Calculated properties

| compound | symmetry | method | unscreened Drude plasma frequency ħω_p [eV] | energy of the lowest plasmon mode [eV] | width of the transparent window on the high-energy side of the plasmon [eV] | αs (opaque sample) [%] | luminous transmittance T_lum for a 10 nm thin film [%] | mean imaginary dielectric constant ε₂ due to interband transitions at wavelengths of 800 to 2500 nm |
|---|---|---|---|---|---|---|---|---|
| Cs4KZn3F12 | Im-3m | r²SCAN | 0.61 | 0.71 | 2.00 | 93 | 98 | 0.35 |